## pyrite-type CdS2(100) surface [Pa-3, #205]
r2SCAN+rVV10 results
γ_surf: 0.5 J m-2

## rhombohedral Zr3ON(10-14) surface [R-3, #148]
r2SCAN results
γ_surf: 2.0 J m-2

## tetragonal zirconium silicide (Zr5Si3) [I4/mcm, #140], (321) face
r2SCAN results
γ_surf: 2.0 J m-2

## orthorhombic gallium selenide (Ga4Se3) [Pnnm, #58], (010) face
r2SCAN+rVV10 results
γ_surf: 0.4 J m-2

## BeAl2SiN4 [Pmn21], (110) surface
r2SCAN results
γ_surf: 2.1 J m-2

## monoclinic Ti3O5 (trititanium pentaoxide) [C2/m, #12], (102) face
r2SCAN results
γ_surf: 0.9 J m-2

## Ca2Nb2O7 [Fd-3m], (211) surface
r2SCAN results
γ_surf: 1.3 J m-2

## rhombohedral palladium sulfide (Pd3S2) [R32, #155], (11-23) face
r2SCAN results
γ_surf: 0.7 J m-2

## trigonal Cr-Mn-Ga compound Cr2Mn3Ga(11-20) surface [P-3m1, #164]
r2SCAN results
γ_surf: 1.5 J m-2

## tetragonal magnesium cadmium telluride (Mg3CdTe4) [P-4m2, #115], (001) face
r2SCAN+rVV10 results
remark: may be polar
γ_surf: 1.4 J m-2

## tetragonal Ca-Ag-Ga compound CaAgGa6(111) surface [P4/mmm, #123]
r2SCAN results
γ_surf: 0.8 J m-2

## monoclinic LiGaCl4 (lithium tetrachlorogallate) [P21/c, #14], (110) face
r2SCAN results
γ_surf: 0.1 J m-2

## hexagonal Ba3SbBO3(10-12) surface [P63/mmc, #194]
r2SCAN+rVV10 results
γ_surf: 0.8 J m-2

## orthorhombic thorium nickel carbide (Th4Ni2C5) [Pmmm, #47], (001) face, ISPIN = 1
r2SCAN results
γ_surf: 1.3 J m-2

## monoclinic Sb2I2F11(001) surface [C2, #5]
r2SCAN+rVV10 results
remark: perhaps lowered by a distortion
γ_surf: 0.2 J m-2

## rhombohedral Ta-W compound Ta5W2(10-17) surface [R-3m, #166]
r2SCAN results
γ_surf: 2.9 J m-2

## orthorhombic Sr-Pt-Zn compound Sr2PtZn3(110) surface [Fmmm, #69]
r2SCAN results
γ_surf: 0.7 J m-2

## wolframite-type scandium orthotantalate(11-1) surface
r2SCAN results
γ_surf: 1.1 J m-2

## ZnAl3 [Pm-3m], (211) surface
r2SCAN results
γ_surf: 1.0 J m-2

## RhCu4 [I4/m], (101) surface
r2SCAN results
γ_surf: 1.9 J m-2

## TbS2 [P4/nmm], (111) surface
r2SCAN+rVV10 results
γ_surf: 0.7 J m-2

## trigonal calcium scandium oxide (Ca2ScO3) [P-3m1, #164], (01-13) face
r2SCAN+rVV10 results
γ_surf: 1.1 J m-2

## hexagonal NbN (niobium mononitride) [P-62m, #189], (11-20) face
r2SCAN results
γ_surf: 2.8 J m-2

## monoclinic K3Cu8Te2S4(100) surface [C2/m, #12]
r2SCAN+rVV10 results
γ_surf: 0.3 J m-2